1. copper tantalum telluride (Cu₃TaTe₄) (space group P4̄3m, No. 215): DD-RSH-CAM with spin-orbit coupling calculated lowest direct band-to-band transition energy minus band gap in DD-RSH-CAM 0.64 eV
2. K3GaS3 (space group P21/c): DFT-r2SCAN net magnetic moment μ 0.00 μ_B/atom
3. MgHgTe2 (space group I-42d), (001) surface: DFT-r2SCAN surface energy σ 0.31 J/m^2
4. delafossite cuprous ferrite (space group R3̄m, No. 166): PBEsol+U, on the structure from r2SCAN+U, of the electrons alone, at long wavelengths refraction index 3.163, optical anisotropy Δn 0.133
5. BeCdSn2P4 (space group I-4), (100) surface: r2SCAN+rVV10 surface energy σ 0.98 J/m^2
6. Ca₄Co₃C₅ (space group P1̄, No. 2), (11̄1) slab: DFT-r2SCAN surface energy σ 1.08 J/m^2
7. MgAl2SiN4 (space group I-42m): r2SCAN, of the electrons alone, at long wavelengths optical anisotropy Δn 0.036, refraction index 2.054
8. Sc₃TaZn₃ (space group R3m, No. 160): DFT-r2SCAN K_0 92 GPa
9. Sr2GdRuO6 (space group P21/c): DFT-r2SCAN elastic shear modulus 67 GPa, Young's modulus 175 GPa
10. Tl2Ba3O6 (space group I4/mmm): DFT-r2SCAN K_0 86 GPa
11. V₆FeGe (space group Pm3̄, No. 200): DFT-r2SCAN cell volume per atom 12.9 Å³/atom
12. FeCoNi3 (space group Cmcm): r2SCAN+DMFT at 600 K with a fixed double counting, paramagnetic, with an assumed rate for phonons ρ(T = 600 K) calculated within DMFT 63.5 μΩ-cm, S(600 K) from paramagnetic DMFT 16 uV/K
13. TaSbO4 (space group Pnna): DFT-r2SCAN K_0 101 GPa
14. LiAlC₂O₆ (space group R3̄, No. 148), temperature: 300, grain: 20: Boltzmann equation in PET-OMat, on a structure that the potential relaxed and DFT didn't relative coherence contribution to the lattice thermal conductivity at 300 K (BTE, machine-learned potential) 7.20 %, four-phonon scattering fraction for heat-carrying phonons at 300 K (BTE, MLIP) 20.1 %, phonon mean free path at 50% cumulative lattice thermal conductivity at 300 K (BTE, machine-learning potential) 14.1 nm, κ_L along a at 300 K (MLIP, BTE) 7.89 W/(m·K), lattice contribution to the thermal conductivity along b at 300 K (Boltzmann transport, ML interatomic potential) 7.89 W/(m·K), lattice thermal conductivity κ_L in the c direction at 300 K from the phonon BTE with a machine learning interatomic potential 2.90 W/(m·K)
15. Zr6N5 (space group C2/m): DFT-r2SCAN frequency shift per unit pressure of the highest Gamma-point phonon 3.46 cm⁻¹ per GPa, mode Grüneisen parameter γ_i for the highest zone-centre optical mode 1.47, pressure coefficient of the highest-frequency Raman mode 3.46 cm⁻¹ per GPa, minimum Grüneisen parameter of zone-center modes above 50 cm⁻¹ 1.13, bulk modulus under hydrostatic pressure 226 GPa, frequency of the highest optical mode at q = 0 neglecting LO–TO splitting 533 1/cm
16. Ba₅AlI₄ (space group I4/m, No. 87): DFT-r2SCAN elastic shear modulus 9 GPa, Young's modulus 24 GPa